Computed values

crystal & symmetry & functional & result & measured \\
\hline
NaOH·H2O & Cc & GGA-PBEsol & density 1.71 g/cm3 & NaOH(H2O)1 (orthorhombic, Pbca): density = 1.72 g/cm³ \\
CsPdBr$_3$ & C2/m & r2SCAN+rVV10 & density 4.53 g/cm3; E$_{compound}$ − E$_{competing}$ phases 61 meV per atom; cohesive energy of the solid 2.99 eV atom⁻¹ & - \\
Zr4Ga3Ge & Pmm2 & r²SCAN & density 7.03 g/cm3; E$_{compound}$ − E$_{competing}$ phases -1 meV per atom; Fermi-level density of states 0.48 per eV per atom & - \\
BaCrTe2 & Cmcm & r2SCAN+rVV10 & density 5.36 g/cm3; cohesive energy of the solid 3.89 eV atom⁻¹ & - \\
NaTaSeF$_4$ & Cc & r2SCAN+rVV10 & density 4.74 g/cm3; E$_{compound}$ − E$_{competing}$ phases 124 meV per atom; cohesive energy of the solid 5.04 eV atom⁻¹ & - \\
3R-Nb$_2$CS$_2$ & - & r²SCAN & density 5.24 g/cm3; E$_{compound}$ − E$_{competing}$ phases 36 meV per atom; cohesive energy of the solid 6.31 eV atom⁻¹; Fermi-level density of states 0.31 per eV per atom & - \\
In$_4$Sn & R-3m & r2SCAN+rVV10 & density 7.37 g/cm3; Fermi-level density of states 0.475 per eV per atom & - \\
LiMg$_2$In$_2$ & Immm & r²SCAN & density 4.39 g/cm3; E$_{compound}$ − E$_{competing}$ phases 19 meV per atom; cohesive energy of the solid 2.17 eV atom⁻¹; Fermi-level density of states 0.29 per eV per atom & - \\
RbNa$_2$ & Imma & r²SCAN & density 1.31 g/cm3; E$_{compound}$ − E$_{competing}$ phases 33 meV per atom; cohesive energy of the solid 0.93 eV atom⁻¹; Fermi-level density of states 0.53 per eV per atom & - \\
LaRuPtSi2 & I-4m2 & r²SCAN & density 9.14 g/cm3; Fermi-level density of states 0.402 per eV per atom & - \\
Y$_2$Ni$_2$In & Cmmm & r²SCAN & density 6.70 g/cm3; E$_{compound}$ − E$_{competing}$ phases -37 meV per atom; cohesive energy of the solid 4.53 eV atom⁻¹; Fermi-level density of states 0.53 per eV per atom & - \\
Cs$_2$HF & Fm-3m & r²SCAN & density 4.68 g/cm3; E$_{compound}$ − E$_{competing}$ phases 55 meV per atom; cohesive energy of the solid 2.65 eV atom⁻¹ & - \\
NiPd$_2$Te$_2$ & Ibam & r²SCAN & density 9.36 g/cm3; E$_{compound}$ − E$_{competing}$ phases 21 meV per atom; cohesive energy of the solid 3.78 eV atom⁻¹; Fermi-level density of states 0.50 per eV per atom & - \\
defect stannite ZnIn$_2$Se$_4$ & I-42m & r2SCAN+rVV10 & density 5.39 g/cm3; cohesive energy of the solid 3.28 eV atom⁻¹ & ZnIn2Se4 (defect chalcopyrite, I-4): density = 5.44 g/cm³ \\
CsIF & I4/mmm & r²SCAN & density 4.48 g/cm3; cohesive energy of the solid 2.87 eV atom⁻¹ & - \\
LaNiF$_7$ & P312 & r2SCAN+U & density 3.74 g/cm3 & - \\
NaNbN$_2$ & Fd-3m & r2SCAN+rVV10 & density 5.25 g/cm3; cohesive energy of the solid 5.36 eV atom⁻¹ & - \\
Ta$_2$SiTe$_2$ & R3m & r2SCAN+rVV10 & density 9.59 g/cm3; E$_{compound}$ − E$_{competing}$ phases 287 meV per atom; cohesive energy of the solid 5.55 eV atom⁻¹; Fermi-level density of states 0.44 per eV per atom & - \\
TlPaO$_4$ & P4/nbm & GGA-PBEsol & density 10.51 g/cm3 & - \\
AgAl$_2$ & I4/mmm & GGA-PBEsol & density 5.49 g/cm3; Fermi-level density of states 0.37 per eV per atom & - \\
Lu5SbTe4 & R-3m & r²SCAN & density 9.12 g/cm3; E$_{compound}$ − E$_{competing}$ phases 58 meV per atom; cohesive energy of the solid 4.58 eV atom⁻¹; Fermi-level density of states 0.47 per eV per atom & - \\
Pt$_4$B & R3c & r²SCAN & density 18.59 g/cm3; E$_{compound}$ − E$_{competing}$ phases 66 meV per atom; cohesive energy of the solid 5.91 eV atom⁻¹; Fermi-level density of states 0.64 per eV per atom & - \\
ScMoN$_2$ & P6$_3$/mmc & r2SCAN+rVV10 & density 6.75 g/cm3; E$_{compound}$ − E$_{competing}$ phases 125 meV per atom; cohesive energy of the solid 6.26 eV atom⁻¹; Fermi-level density of states 0.76 per eV per atom & - \\
Cs$_2$PdP$_2$ & Cmcm & r2SCAN+rVV10 & density 4.63 g/cm3; E$_{compound}$ − E$_{competing}$ phases -95 meV per atom; cohesive energy of the solid 3.29 eV atom⁻¹ & - \\
Ca$_3$Co(CN)$_3$ & P6$_3$/m & r²SCAN & density 2.81 g/cm3; E$_{compound}$ − E$_{competing}$ phases -16 meV per atom; cohesive energy of the solid 5.54 eV atom⁻¹ & - \\
CaZnAsI & P-3m1 & rev-vdW-DF2 & density 4.68 g/cm3; E$_{compound}$ − E$_{competing}$ phases 14 meV per atom & - \\
Cs$_2$CrSnBr$_6$ & P4/mmm & r2SCAN+rVV10 & density 4.50 g/cm3; E$_{compound}$ − E$_{competing}$ phases 42 meV per atom; cohesive energy of the solid 3.16 eV atom⁻¹ & - \\
LuAlCO & P6$_3$mc & r²SCAN & density 7.52 g/cm3; E$_{compound}$ − E$_{competing}$ phases -1 meV per atom; cohesive energy of the solid 6.48 eV atom⁻¹ & - \\
RbTlCl2 & Amm2 & r²SCAN & density 4.67 g/cm3; cohesive energy of the solid 3.05 eV atom⁻¹ & - \\
wurtzite MgS & P6$_3$mc & r²SCAN & density 2.06 g/cm3; E$_{compound}$ − E$_{competing}$ phases 23 meV per atom; cohesive energy of the solid 3.99 eV atom⁻¹ & MgS (Fm-3m): density = 2.68 g/cm³ (pycnometry), cohesive energy = 3.83 eV per atom (heats of formation) \\
ThIrAu & I4/mmm & r²SCAN & density 16.11 g/cm3; cohesive energy of the solid 6.39 eV atom⁻¹; Fermi-level density of states 0.298 per eV per atom & - \\
Pd$_2$CuZn & I-4m2 & r²SCAN & density 10.34 g/cm3; E$_{compound}$ − E$_{competing}$ phases 114 meV per atom; cohesive energy of the solid 3.70 eV atom⁻¹; Fermi-level density of states 0.37 per eV per atom & - \\